HSE06 gives Pb8Sn2S5Te5 (P1) a calculated max. energy gap near E_F of 0.854 eV and a calculated ε(lowest unoccupied) − ε(highest occupied) of 0.854 eV.